First-principles data

compound & symmetry & method & B0 [GPa] \\
\hline
TiZrInGa & P4mm & PBEsol & 112 \\
Ba4SbAs & Cmcm & PBEsol & 26 \\